Computed values

HSE06 run on Zr₂InN (P6₃/mmc, no. 194), +2% isotropic strain within the (112̄0) plane finished: electronic DOS in a window of about ±0.2 eV centered on the Fermi energy = 0.349 states/eV per atom, strain energy = 12.41 meV/atom, average in-plane normal stress (+ tensile, − compressive) = 5.567 GPa
HSE03 run on trinickel silicide (Ni₃Si) (Pm3̄m, no. 221), uniaxially strained by +1% along [110] finished: electronic DOS in a window of about ±0.2 eV centered on the Fermi energy = 0.391 states/eV per atom, mean Fermi velocity ⟨v_F⟩ = 1.915 10⁵ m/s, strain energy = 0.909 meV/atom, σ (uniaxial, tension positive) = 2.778 GPa